First-principles data

Task: estimate the r2SCAN result for Se incorporated on the O sublattice (Se_O) (site 8 of 8) in silicon dioxide [#1] (1 in every 40 substituted) (remark: doubtful: the cell isn't fully relaxed).
Answer: substitution energy E_sub 4.37 eV

Q: What does PBEsol give for Ca incorporated on the Sr sublattice (Ca_Sr) in Sr2HfAlO6 [#225] (1 in every 8 substituted)?
A: The substitution energy E_sub is 0.40 eV.

Q: What does PET-OMat-S (machine-learned potential) give for Y incorporated on the Sr sublattice (Y_Sr) in Sr2Zn4AlSn3 [#115] (1 in every 8 substituted)?
A: The substitution energy E_sub is 0.44 eV.

Task: estimate the LDA result for Cl substituting for S (site 5 of 6) in Cd2Hg3ZnS6 [P3m1] (1 in 24) (remark: doubtful: it includes the strain energy of another functional's geometry).
Answer: substitution energy E_sub 0.14 eV

Task: estimate the MACE-MPA-0 (machine-learned potential) result for Br substituting for O in ZnAl2O4 spinel [Fd-3m] (1 in 16).
Answer: substitution energy E_sub 5.59 eV

Q: What does PBEsol give for Li incorporated on the Ge sublattice (Li_Ge) in phenacite-type germanium(IV) nitride (1 in every 18 substituted)?
A: The substitution energy E_sub is 4.72 eV.

Q: What does r2SCAN give for S incorporated on the As sublattice (S_As) (site 1 of 5) in In2Al5P2As5 [#160] (1 in every 20 substituted)?
A: The substitution energy E_sub is 0.40 eV.

Q: What does r2SCAN give for Al incorporated on the Hg sublattice (Al_Hg) in MgCd2HgTe4 [#121] (1 in every 4 substituted) (remark: doubtful)?
A: The substitution energy E_sub is 0.21 eV.